| Formula | Symmetry | System | Functional | Remark | net magnetization [μ_B/atom] |
|---|---|---|---|---|---|
| orthorhombic NbMoO5 | #38 | - | LAK | - | 0.1 |
| trigonal ZrV2SSe5 | #156 | -2.4% equibiaxial strain in (0001) | PBE+D3(BJ) | - | 0.2 |
| cubic MnFePt6 | #225 | - | DFT-r2SCAN | - | 1.2 |
| orthorhombic MnFeCo2Ni4 | #25 | +4.5% shear, axes [010] and [001] | vdW-DF-cx | - | 1.3 |
| Pd3In2MnO8 | P-1 | - | DFT-r2SCAN | - | 0.3 |
| tetragonal TiVO4 | #113 | +1% equibiaxial strain in (001) | DFT-PBEsol | - | 0.2 |
| Bi2FeAlO6 | R3 | - | rSCAN | - | 0.5 |
| monoclinic RuV2NbO8 | #8 | +2.25% [001] uniaxial strain | DFT-PBEsol | - | 0.1 |
| rhombohedral LaYCr2O6 | #146 | -1% [0001] uniaxial strain | DFT-PBE | - | 0.0 |
| trigonal MnWPAs | #156 | - | WC | not the ground state | 0.5 |
| orthorhombic Fe3NiB2 | #42 | +3.38% shear, axes [001] and [100] | DFT (LDA) | - | 0.8 |
| ZnFeSe2 | P-4m2 | - | DFT (LDA) | not the ground state | 1.0 |